Simulation summary

chalcopyrite ZnSnP2 (space group I-42d), V_P, at the chemical potential limit most favorable to the defect | r2SCAN with HSE06 band edges | formation energy (charge +1, Fermi level at VBM) 0.97 eV | formation energy (charge 0, Fermi level at VBM) 1.48 eV | formation energy (charge -1, Fermi level at VBM) 2.41 eV
Sr5Mo2N7 (space group P-1), Si on N's site, site 2i at 0.03 0.55 0.82 | r2SCAN with HSE06 band edges | (+/0) donor level above the valence band 0.12 eV | (+/0) donor level below the conduction band 1.96 eV | (0/−) acceptor level above the valence band 0.85 eV | (0/−) acceptor level below the conduction band 1.24 eV
Ca3AlP3 (space group Pnma), (001) surface, ending in half a plane of Ca over Ca | r²SCAN | surface energy σ 0.7 J/m2
orthorhombic La3GaO6 (space group Cmc21), Cr_Ga | r2SCAN with HSE06 band edges | (3+/2+) triple donor level above the valence band 1.27 eV | (3+/2+) triple donor level below the conduction band 4.21 eV | (2+/+) double donor level above the valence band 1.87 eV | (2+/+) double donor level below the conduction band 3.61 eV | (+/0) donor level above the valence band 3.44 eV | (+/0) donor level below the conduction band 2.04 eV
Mg3CdTe4 (space group P-4m2), Li on Mg's site, site 2f at 0.5 0.5 0.25 | r2SCAN+rVV10 with HSE06 band edges (remark: further charges may be stable) | full width at half maximum of the emission band at 300 K for electron capture at charge 0 0.37 eV
YIrF7 (space group P21/c), (100) surface, ending in F over F | r²SCAN | outward displacement of the outermost F atoms relative to the slab centre 0.06 Å
hexagonal K5AuP2 (space group P63/mmc), Er_Au | HSE06 (remark: 4f levels left out) | (+/0) donor level above the valence band 0.55 eV | (+/0) donor level below the conduction band 0.68 eV
Ba3Si4P6 (space group P21/m), Ge on P's site, site 2e at 0.1 0.25 0.41 | r2SCAN with HSE06 band edges | (+/0) donor level above the valence band 0.04 eV | (+/0) donor level below the conduction band 1.04 eV | (0/−) acceptor level above the valence band 0.70 eV | (0/−) acceptor level below the conduction band 0.38 eV
orthorhombic Sr3AlAs3 (space group Cmce), V_Al | r2SCAN+rVV10 with HSE06 band edges (remark: further charges may be stable) | (3+/+) transition level above the valence band 0.24 eV | (3+/+) transition level below the conduction band 1.34 eV | (+/−) transition level above the valence band 0.35 eV | (+/−) transition level below the conduction band 1.23 eV | (−/2−) double acceptor level above the valence band 0.55 eV | (−/2−) double acceptor level below the conduction band 1.04 eV
rhombohedral CaNi(CO3)2(10-14) (space group R-3), top layer O, then O and C | r2SCAN+U | surface energy σ 0.6 J/m2
tetragonal TbFe2Si2(103) (space group I4/mmm), top layer Fe, then Si | r²SCAN | half the trace of the surface stress tensor (tensile positive) 0.5 N/m
W2SeS3 (space group P-6m2), S vacancy, site 2g at 0 0 0.31 | r2SCAN+rVV10 with HSE06 band edges | E_ZPL (hole capture, initial charge -1) 1.07 eV | relaxation energy for hole capture in charge state -1 0.09 eV | ⟨ħω⟩ (h⁺ capture, initial q = -1) 22 meV | HR factor S, lower limit (h⁺ capture, charge state -1) 4.1 | crossing-point barrier for nonradiative multiphonon hole capture by the center in charge state -1 2.61 eV | luminescence peak if a centre of charge -1 captures a hole radiatively 0.98 eV
orthorhombic ordered Hg0.25Zn0.75Te(100) (space group Pmn21), top layer Te, then 2 Zn, from the bulk band edges | HSE06 | ionization potential (IP) 5.4 eV
LiMg4Os2H13 (space group P63/mmc), Al on Mg's site, site 4e at 0 0 0.15, in equilibrium with the phases into which the crystal would decompose | r2SCAN with HSE06 band edges (remark: further charges may be stable) | defect formation enthalpy with the Fermi energy at midgap 1.48 eV
marcasite-type FeSe2(010) (space group Pnnm), top layer Se, then Fe, from the bulk band edges | HSE06 | electron affinity (EA) 3.7 eV
orthorhombic Ba(NO3)Cl (space group Pnma), V_Cl, in equilibrium with the host's decomposition products | r2SCAN with HSE06 band edges | formation energy (charge +1, Fermi level at VBM) -2.37 eV
Rh0.5Ir0.5Ge (space group Pnma), random substitutional alloy | r²SCAN | V/N 15 Å³/atom
orthorhombic KTl2NbO4 (space group Pmn21) | r2SCAN+rVV10 | computed minimum vertical gap between the valence and conduction bands 2.50 eV | computed E_gap with SO coupling 2.37 eV
orthorhombic Ta3Mo5(011) (space group Immm), top layer Ta, then Mo and Ta and, on the other side, top layer Mo, then Mo, Ta, Mo and Mo | r²SCAN | surface energy averaged over both terminations 3.30 J/m2 | directionally averaged mean tensile surface stress f 3.1 N/m
orthorhombic SrCaSi (space group Pnma), Eu_Ca | r2SCAN with HSE06 band edges | (+/0) donor level above the valence band 0.20 eV | (+/0) donor level below the conduction band 0.66 eV
antipolar orthorhombic ZrO2, Cr_Zr | r2SCAN with HSE06 band edges | full width at half maximum of the emission band at 300 K for electron capture at charge 0 0.69 eV
theta-Al2O3, N_O | r²SCAN | (3+/2+) triple donor level above the valence band -0.63 eV | (2+/+) double donor level above the valence band -0.34 eV | (+/0) donor level above the valence band 0.27 eV | (0/−) acceptor level above the valence band 1.90 eV
Sr2TiO3F2 (space group P4/nmm), O on F's site, site 2c at 0.25 0.25 0.56, in the growth that favours it most | r2SCAN with HSE06 band edges (remark: further charges may be stable) | defect formation enthalpy with the Fermi energy at midgap -0.16 eV
delta-Y2S3(10-2), top layer S, then S and 2 S | r²SCAN | outward displacement of the outermost S atoms relative to the slab centre -0.34 Å